First-principles data

EAM (force field) predicts that CuCo3TaTi (R3m, #160) has a Hill shear modulus of 68.17 GPa, a Young's modulus E in the Hill approximation of 180.7 GPa, an elastic tensor component C11 of 271.7 GPa, an elastic tensor component C12 of 127.7 GPa, an elastic tensor component C13 of 119.1 GPa and an elastic tensor component C33 of 275.8 GPa.
B1WC gives PbBeNa2P2 (P3m1, #156) (-3% biaxial strain parallel to (0001)) a cell volume per atom of 20.5 Å³ per atom.
PBEsol gives bismuth niobate (BiNbO4) (I41/a, #88) (lattice fixed to that of BiVO4) a harmonic average of the effective mass of holes over crystal directions of 1.374 m0.
PBEsol gives LiPt4Sc5 (P4/mmm, #123) (-1.6% biaxial strain parallel to (001)) a cell volume per atom of 17.6 Å³ per atom.
r2SCAN gives Cu2Ag5 (I4/mmm, #139) a formation enthalpy of 0.05 eV per atom.
PBEsol predicts that Sr2Au3AlPb4 (P-4m2) has a formation enthalpy of -0.34 eV per atom.
r2SCAN predicts that Cd3Zn2S3Te2 (R3m, #160) has a bulk modulus of 54 GPa.
r2SCAN-L predicts that RuTi4 (I4/m, #87) (remark: doubtful: it includes the strain energy of another functional's geometry) has a formation enthalpy of -0.32 eV per atom.
PBEsol gives Ni5Si (Cmmm, #65) a DOS within ~0.2 eV of EF of 1.194 states/eV per atom, a spin polarisation of the electronic states near the Fermi level of -19.57 % and a largest local magnetic moment (spin contribution) of 0.134 μB.
PBEsol gives Co10VTa5 (Immm, #71) (+3% (001) biaxial strain, out-of-plane dimension fixed) (remark: doubtful) a ΔE vs. the undeformed cell of 36.33 meV atom⁻¹.
r2SCAN predicts that TiSc2O (P63/mmc, #194) has a DOS within ~0.2 eV of EF of 0.802 states/eV per atom.
HSE06 predicts that Ru2Co (Cmcm, #63) has a formation enthalpy of 0.48 eV per atom.
In the lab, unstrained MoGe2 (phase not stated) shows a band gap of 0 eV (metallic, no gap). r2SCAN0 predicts that MoGe2 (P6222) (-1.5% biaxial strain in the (0001) plane) has a computed band gap Eg of 1.17 eV.
mBEEF gives Al7NSb6 (I-4m2, #119) a computed band gap Eg of 0.57 eV.
r2SCAN gives In3Cu4Ni4Pd (P3m1, #156) (P = 6 GPa) a unit-cell edge length a of 4.176 Å, a unit-cell parameter c of 10.38 Å, a mass density of 9.953 g/cm³, an average distance from each atom to its closest neighbor of 2.507 Å, a minimum first-shell distance around In of 2.456 Å and a longest In–neighbour distance in the first coordination sphere of 3.064 Å.
PBEsol gives Cu2TeS (Cmc21) (on the lattice of Ag2TeS) (remark: doubtful: a control may not isolate what it is meant to, or may not be quite as described) a DOS within ~0.2 eV of EF of 0.250 states/eV per atom.
r2SCAN gives Rh2ScYbTe2 (P-4m2, #115) (+1% (001) biaxial strain, out-of-plane dimension fixed) an average distance from each atom to its closest neighbor of 2.753 Å, a minimum first-shell distance around Rh of 2.702 Å and a longest Rh–neighbour distance in the first coordination sphere of 2.856 Å.
PBEsol predicts that TaCu5 (C2/m) has a cell volume per atom of 12.5 Å³ per atom.
revTPSS predicts that Ca4SnGeS6 (C2/m) has a harmonic average of the effective mass of holes over crystal directions of 0.386 m0.
rVV10 predicts that Sn2VMo2Se10 (P-3m1) (on the lattice of Sn2VMo2S10) has a net magnetic moment μ of 0.07 Bohr magnetons per atom.
MACE-MPA-0 (machine-learned potential) predicts that Li8Ni (I4/mmm, #139) has an elastic tensor component C44 of 16.37 GPa, a polycrystalline Poisson's ratio ν (Hill average) of 0.329, an isotropic aggregate VP of 5.338 km s⁻¹, a speed of sound (shear waves, polycrystal) of 2.697 km s⁻¹ and a Debye temperature from elastic constants of 350.3 K.
r2SCAN predicts that Sn3Zn6In2Sr4Ge5 (Fmm2, #42) (-1.5% biaxial strain parallel to (001)) has a ΔE vs. the undeformed cell of 4.109 meV atom⁻¹ and an average in-plane normal stress (+ tensile, − compressive) of -1.957 GPa.
MACE-MPA-0 (machine-learned potential) predicts that Al3Ga2O8 (C2/m, #12) (uniaxial ε_[100] = -1.5%, ε⊥ = 0) has a ΔE vs. the undeformed cell of 1.732 meV atom⁻¹ and an axial stress under uniaxial loading (tensile positive) of -3.719 GPa.
HSE06 gives PtNa2O3 (C2/m, #12) a computed band gap Eg of 3.11 eV.
LDA gives sodium peroxide (NaO) (Cmce, #64) a computed direct gap Eg,dir of 2.706 eV.
r2SCAN predicts that W12MoNb2Ta (Fmmm, #69) (P = 4 GPa) has a cell volume per atom of 16.0 Å³ per atom.
PBEsol gives TiFe3Bi3SrO12 (R3, #146) a computed band gap Eg of 0.00 eV.
HSE06 gives Li4EuP3 (P4/mmm, #123) (remark: without LO-TO splitting) a highest optical phonon frequency at Γ of 483 cm-1.
PBEsol gives ordered Sn0.6Si0.4 (R-3m, #166) (+2% biaxial strain parallel to (0001)) a cell volume per atom of 29.3 Å³ per atom.
PBEsol predicts that Pd5Ba6O15 (R32, #155) (remark: without LO-TO splitting) has a highest optical phonon frequency at Γ of 607 cm-1.
r2SCAN gives MgZrO3 (P4mm) (on the lattice of MgTiO3) a me* of 0.43 m0.
MACE-MPA-0 (machine-learned potential) predicts that CoAlNa2O4 (P2/m, #10) has a Hill shear modulus of 68.74 GPa, a Young's modulus E in the Hill approximation of 164.8 GPa, a Γ-point frequency of the computational cell's topmost phonon branch of 525.4 cm-1, a polycrystalline Poisson's ratio ν (Hill average) of 0.199, an isotropic aggregate VP of 6.684 km s⁻¹ and a speed of sound (shear waves, polycrystal) of 4.099 km s⁻¹.